First-principles data

We ran r²SCAN molecular dynamics on the recoil ejection of GeHSiCl3 from the surface of slab of Si0.5Ge0.5(100)-(2×1) with each dimer atom capped by a single H and HCl subsequently added at an areal density of 3.3 nm⁻² (GeHSiCl3 given a 9.963 eV kick as a whole normal to and out of the surface, 1 Ge-Ge and 1 Ge-Si bonds to the surface, Ge lying 3.46 Å below the top atom, 1.22 nm² lateral cell, 0 K, one MD run) and found that its sum of the sphere-projected local magnetic moments on the GeHSiCl3 at 178.99 fs is 0.07 Bohr magnetons.